According to r2SCAN+rVV10, Ga2V4C (space group Fd-3m) has a r2SCAN+rVV10 work of adhesion Wad with Ru(0001) of 5.07 J/m^2.
At the r2SCAN+rVV10 level, cubic Ti2C (partner: Ru(0001)) shows a r2SCAN+rVV10 work of adhesion Wad with Ru(0001) of 5.86 J/m^2.
According to r2SCAN+rVV10, Ti9C7 (space group P-31m) (partner: Ru(0001)) has a r2SCAN+rVV10 work of adhesion Wad with Ru(0001) of 5.66 J/m^2 and a r2SCAN+rVV10 wetting ratio with Ru(0001) of 0.88.
At the r2SCAN+rVV10 level, rock-salt TiC (partner: Ru(0001), face: (1 1 1)) shows a r2SCAN+rVV10 work of adhesion Wad with Ru(0001) of 2.62 J/m^2, a r2SCAN+rVV10 wetting ratio with Ru(0001) of 0.41 and an interface energy with Ru(0001) (r2SCAN+rVV10) of 5.54 J/m^2.